DFT results

compound & symmetry & case & functional & remark & result \\
\hline
CaCuAs & P-62m & - & PBEsol & - & minimum optical phonon frequency ω_min at the Γ point (imaginary modes negative) 94.36 cm^-1 \\
Ge2ZnO2BrCl & #2 & - & r²SCAN+rVV10 & - & alloy formation enthalpy from the C2/m parent compounds Ge2ZnO2Cl2 and Ge2ZnO2Br2 1.242 meV per atom \\
CuMoO4-III & - & - & HSE06 & not the ground state & largest atomic spin magnetic moment 0.769 μ_B \\
La2SnSe5 & - & (100)-oriented slab, around 12 Å in thickness, indices relative to the ordered structure's axes, outermost Se exchanged for Te & TM & - & density of states within about 0.2 eV of the Fermi energy 0.111 states/eV per atom \\
BiSb3Se4Te2 & #8 & two-dimensional structure, 2-layer stack & r²SCAN+D3(BJ) & doubtful & electron affinity (EA) 4.68 eV \\
FeWO4Cl & #129 & two-dimensional structure, 1-layer-thick film & vdW-DF-cx & not the ground state & net magnetization 0.71 Bohr magnetons per atom \\
Heusler Co2FeGe & - & - & LAK & - & density of states within about 0.4 eV of the Fermi energy 0.210 states/eV per atom; spin polarisation near the Fermi level 47.32 %; largest atomic spin magnetic moment 3.152 μ_B \\
HfCu4Zn & #216 & neutral V_Hf center, 24-atom supercell & r²SCAN+SOC & - & density of states within about 0.4 eV of the Fermi energy 0.426 states/eV per atom \\
BaSr8Ca4 & I4/m & (100) surface, 7.4 Å film & PBEsol & - & density of states within about 0.2 eV of the Fermi energy 1.364 states/eV per atom \\
(11-20) Rb2NaMnH6 surface & #164 & d_slab = 8.9 Å & r2SCAN & - & net magnetization 0.20 Bohr magnetons per atom \\
Mn5Ni & #189 & - & r2SCAN & without LO-TO splitting & highest Γ-point phonon frequency 300 cm^-1 \\
BaCaC2O6 & P21/m & (010) surface, 10.4 Å film & BEEF-vdW & doubtful: it includes the strain energy of another functional's geometry & surface energy γ 0.78 J/m^2 \\
Ni5Ga4Al & P4/mmm & (110) surface, 4.1 Å film & PBEsol & - & vacuum work function 4.86 eV \\
TiNi4Au & #216 & neutral V_Ti center, 24-atom supercell & PBEsol & - & density of states within about 0.4 eV of the Fermi energy 1.096 states/eV per atom \\
Sc2BiSbS4 & #5 & - & r2SCAN & - & K_0 64 GPa \\
ScAsTe & #129 & P_As center, site fraction 1/8 & BEEF-vdW & doubtful: it includes the strain energy of another functional's geometry & energy of substitution 0.11 eV \\